MACE-MPA-0 (machine-learned potential) gives RhCo3Ni2 (#38) (under biaxial strain of +1.2% in the (001) plane) a volume of 11.8 Å³/atom. PBEsol predicts that Y6ScGaN8 (#10) (under biaxial strain of -1.5% in the (001) plane) has a total energy per atom referenced to zero strain of 7.595 meV atom⁻¹ and an avg. in-plane stress (+ = tension) of -6.098 GPa. r2SCAN gives V2Cr3 (#139) (-3% (001) biaxial strain, out-of-plane dimension fixed) a D(E) averaged from about 0.2 eV below to about 0.2 eV above EF of 0.594 states/eV per atom, a total energy per atom referenced to zero strain of 43.89 meV atom⁻¹ and an avg. in-plane stress (+ = tension) of -20.85 GPa. MGGAC predicts that MoWPt4 (#12) (under biaxial strain of +0.8% in the (100) plane) has a D(E) averaged from about 0.2 eV below to about 0.2 eV above EF of 0.557 states/eV per atom. MACE-MPA-0 (machine-learned potential) predicts that Ti10Mn8FeMo (#139) has a Voigt–Reuss–Hill shear modulus of 64.51 GPa, an E_Hill of 171.2 GPa, an elastic tensor component C11 of 247.6 GPa, an elastic tensor component C12 of 150.3 GPa, an elastic tensor component C13 of 98.28 GPa and an elastic tensor component C33 of 294.4 GPa. PBEsol predicts that SrPbV2O8 (#147) has an E_f of -2.19 eV atom⁻¹. v2-sregTM predicts that Ti2Te3 (R-3) has a D(E) averaged from about 0.2 eV below to about 0.2 eV above EF of 0.735 states/eV per atom. r2SCAN gives FePt4Ni2Pd (Pm) an E_f of -0.16 eV atom⁻¹.